bare β-Ga2O3(010), surface Ga atom (bonded to 3 O, and to Cl of the adsorbate; 0.1 Å above the adsorbate-free surface's top heavy atom; one of 2 alike) beside the adsorbed product of the step HfCl4 → HfCl3* + Cl*, coverage 0.73 per nm²; r2SCAN+rVV10 (remark: the surface is metastable, as it has a lower form; the product may have lower forms); shortest Ga–O bond: 1.75 Å; longest Ga–O bond length: 1.91 Å; Ga–Cl(ads) bond length: 2.27 Å
P21/c monoclinic phase of Hf0.5Zr0.5O2 with Cd dopants at 6.25% of cation sites and charge-neutralizing O vacancies at 3.12% of sites, σ = 0, single SQS configuration, Hf15Zr15Cd2O62; GGA-PBEsol; ⟨ε^S⟩, static relative permittivity: 19.0; minimum principal value of the static relative permittivity tensor at fixed strain: 16.0; intermediate principal static dielectric constant (strain-clamped): 20.0; greatest principal value of the static relative permittivity tensor at zero strain change: 21.1
bare Mo(110), N atom (bonded to 4 Mo of the surface) of reacted NF3 (split into N (on Mo) and 3 × F (on Mo)), coverage 0.89 per nm²; r2SCAN ΔSCF on r2SCAN+rVV10 geometries (remark: its lab check passed, but had no case like this; other products may be lower); EB(N 1s) (EF = 0, calibrated to one experimental line): 396.59 eV
BH2F/Ru(0001) adsorption system; rev-vdW-DF2 (remark: a bond is so stretched that an adsorbate may be little more than its pieces); adsorption-induced change in zero-point energy: -0.08 eV; Bader net charge Q_ads: -0.25 e; adsorption-induced work function shift Δφ for a surface area of 1.02 nm² per adsorbate: 0.12 eV; upper end of the adsorbate's harmonic vibrational spectrum: 1858 cm⁻¹
amorphous InGaZnO_x (In/Ga/Zn molar ratio 1/2/1), O atom (bonded to 1 In, 2 Ga and 1 Zn at 1.86 to 2.37 Å), pristine, quenched model 3; r2SCAN meta-GGA (remark: such values missed their lab check; a learned potential made the glass); nuclear quadrupole coupling constant C_Q of ¹⁷O: 4.24 MHz; quadrupolar asymmetry parameter ηQ: 0.42
bare Pnma-NiSi(010) (shortest cell edge along b), C atom (in C2H6Al; bonded to 3 H and Al) of reacted AlMe3 (split into C2H6Al (on Ni and Si) and CH3 (on Si)), surface coverage 0.89 nm⁻²; r2SCAN on r2SCAN+rVV10 geometries (remark: the thin slab distorts; the surface is metastable, as it has a lower form; other products may be lower); Bader charge on C in the ground state: -0.74 e; C Bader charge (core-hole state, incl. hole charge): -1.35 e; extra electrons in the adsorbate's Bader volumes with the core hole relative to the ground state (overestimate of charge transfer): 0.49
CH3CH2CH2CH adsorbed on Si-terminated ZrSi2(021) (axes c < a < b); r2SCAN+rVV10//rev-vdW-DF2 (remark: the same calculation in rev-vdW-DF2 missed its lab check); energy of formation from CH4(g) and H2(g): 2.57 eV
amorphous In-Ga-Zn oxide (In:Ga:Zn = 1:3:2), O atom (bonded to 1 In, 2 Ga and 1 Zn; 2.52 Å from the defect) at an O vacancy holding one H (charge +1; as H on metal; the missing O was bonded to 1 In and 2 Ga; nearest metals Ga at 1.8 Å, In at 2.1 Å, Ga at 2.8 Å, Ga at 3.2 Å and Ga at 3.2 Å); r2SCAN meta-GGA (remark: such values missed their lab check; a learned potential made the glass); nuclear quadrupole coupling constant C_Q of ¹⁷O: 3.60 MHz; quadrupolar asymmetry parameter ηQ: 0.61
TiBr* dissociation to Ti* and Br* on the Al-terminated Al3Ti(110) surface; rev-vdW-DF2 (remark: this method missed its lab check; the program warned about an electronic state; the saddle has no imaginary mode on a rigid slab); activation barrier relative to the adsorbed reactant: 1.21 eV
amorphous InGaZnO4 of low density (4.75 g/cm³), O atom (bonded to 3 In at 2.12 to 2.19 Å), defect-free, quenched sample 1; r2SCAN meta-GGA (remark: such values missed their lab check; a learned potential made the glass); nuclear quadrupole coupling constant C_Q of ¹⁷O: 5.14 MHz; quadrupolar asymmetry parameter ηQ: 0.68
H3PO4-promoted Si–O bond cleavage by water in the titanium silicate cluster Si(OH)3-OTi(OH)3 in aqueous solution, plus 3 explicit H2O, etchant conc. 1 M, proceeding associatively; B3LYP-D4/C-PCM (remark: this method missed its lab check; the metal has fewer neighbors than in many solids, so may react far more easily than its film; the metal may hold too few waters; forms with a further bridge, which can be much lower, were left out); free energy difference at 25 °C between the two points that fix the ωB97M-V barrier (upper minus lower): 77.7 kJ mol⁻¹
AlN(0001), with NH2 on three in four of the top Al atoms and NH3 on the rest, reaction Ru(C6H6)(chd) → Ru(C6H6)* + chd (Ru(C6H6)(chd) = (benzene)(1,3-cyclohexadiene)ruthenium), 1.00 nm² cell, gas at 10 Pa; transition-state theory on HSE06-D3(BJ)//r2SCAN+rVV10 (remark: not checked against measurements; the polar slab has an unscreened field); Arrhenius-form activation energy for release of the gaseous product from the surface at 250 °C: 0.59 eV; log10 of the rate coefficient for desorption of the gaseous product in s⁻¹ at 250 °C: 10.7
SiGe (F-43m) at a substitutional In doping level of 7.3×10²⁰ cm⁻³ (Si-site dopant fraction x = 3.12%), chemically ordered alloy, periodic neutral impurities, r2SCAN lattice of the undoped host, spin-orbit coupling neglected; TASK on r2SCAN geometries (remark: not checked against measurements); calculated Eg (undoped host): 1.105 eV
beta-Si3N4 (0001) with 6.0 OH and 6.0 NH groups per nm², reaction O-H* + Ru(EtCp)2 → O-Ru(EtCp)* + EtCpH (Ru(EtCp)2 = bis(ethylcyclopentadienyl)ruthenium), A = 1.50 nm² per cell; HSE06-D3(BJ)//r2SCAN+rVV10 (remark: r2SCAN+rVV10 missed its lab check on barriers; the slab has a lower form); activation energy from the adsorbed state: 1.93 eV; apparent barrier (transition state vs. separated reactants): 0.98 eV
NiSi2 (Fm-3m), (111) surface, outer planes as cut: Si/Si/Ni/Si at depths of 0.0/1.6/2.4/3.1 Å; r2SCAN+rVV10//rev-vdW-DF2 (remark: not checked against measurements); vacuum work function: 5.28 eV; vs lab value: NiSi2 (Fm-3m): work function 5.03 eV
2H-tungsten disulfide, Fe interstitial; DD-RSH-CAM (remark: a lower state may be missing; this method missed its lab check); upper limit of the stable charge-state range: 2 e; lowest stable charge state q: 0.00 e